gaseous Mo(NtBu)(NMe2)⁻, triplet, anion of: (tert-butylimido)(dimethylamido)molybdenum
functional: PBE0-D3(BJ)//ωB97X-D3(BJ)
remark: the singlet is spin-contaminated, so the true gap is probably about twice this
electronic energy of the singlet relative to the triplet: 0.28 eV

C-doped Si₃Ge (P-4m2, 1.5×10²¹ cm⁻³, 12.5% of Ge sites substituted), ordered alloy, periodic array of neutral dopants, at the undoped r2SCAN lattice, no spin-orbit coupling
functional: r²SCAN
remark: not checked against measurements
band velocity relative to the undoped band's (corrected for the array's band folding, conduction band, at the level that one electron per dopant would reach): 0.95
spectral weight kept by the unfolded band (conduction band, at the level that one electron per dopant would reach): 88 %
share of the band on C (conduction band, at the level that one electron per dopant would reach): 4.1 %
share of the band on the replaced atom before doping (conduction band, at the level that one electron per dopant would reach): 4.4 %

polar o-ZrO₂ with 3.12% of the cations replaced by Ba and 1.56% of the O sites left vacant as compensation, (001) film at +1% biaxial strain, one quasi-random Zr31BaO63 cell
functional: LDA
remark: not checked against measurements
lattice constant a: 5.284 Å
lattice constant b: 5.067 Å
lattice constant c: 5.022 Å

the first intermediate in the aqueous cleavage of the Si-H bond of Si(OSiH3)3-H (a cluster model of silicon's native oxide) by OH⁻, 3 further explicit waters, etchant at 1 mol/L, associative path; at this point: adduct
functional: ωB97M-V/SMD//B3LYP-D4
Si-H Wiberg bond order (bond to the leaving group): 0.79
intrinsic atomic orbital charge on the central Si: 1.61 e
intrinsic atomic orbital charge on the leaving H: -0.25 e

[NbO(C₂H₄NO₂)(OH)₃]⁻ anion in water, distorted octahedral, singlet, ligand bound by 1 amine N and 1 carboxyl O; ligand, in any protonation state: glycinate
functional: B3LYP-D4/C-PCM with no outer waters
bond length from Nb to the ligand's carboxyl O: 2.258 Å
bond length from Nb to the ligand's amine N: 2.343 Å
bond length from Nb to oxo: 1.749 Å
shortest bond length from Nb to hydroxide: 1.965 Å
longest bond length from Nb to hydroxide: 2.015 Å

bcc Fe Σ13(510)[001] symmetric tilt GB
functional: r²SCAN
remark: r2SCAN probably overstates its magnetism
radius of the largest interstitial hole, to the nearest nucleus: 2.10 Å

heavily cadmium-doped InP (F-43m, 1.2×10²¹ dopant atoms/cm³ on 6.25% of the indium sites), periodic array of neutral dopants, at the undoped r2SCAN+rVV10 lattice, no spin-orbit coupling
functional: LAK on r2SCAN geometries
remark: not checked against measurements
Fermi level below the valence band edge (undoped host with as many holes in rigid bands): 0.258 eV
density of states at the Fermi level (undoped host with as many holes in rigid bands): 7.5e+21 per eV per cm³

Si0.5Ge0.5(100), with OH on each dimer's Si and H on its Ge, on alternate sides of the row, etch step (*Ge)2(*GeH)Si(OH) + HF(g) + H2O(g) → (*Ge)2(*GeH)SiF + H2O(g) + H2O(g) (HF replacing OH, with H2O as the proton's relay), at the Si that starts bonded to O at 1.66, Ge at 2.39, Ge at 2.39 and Ge at 2.46 Å, whose 1.66 Å bond breaks, 1.22 nm² cell
functional: HSE06-D3(BJ)//r2SCAN+rVV10 with a ωB97M-V cluster correction
remark: not checked against measurements; one random arrangement of the alloy
co-adsorption energy of both molecules before reaction (negative if bound): -1.15 eV
reaction energy (from the separated reactants to the separated products): -0.36 eV
reaction energy (from the separated reactants to the adsorbed products, before desorption): -1.16 eV
desorption energy of both gaseous products: 0.80 eV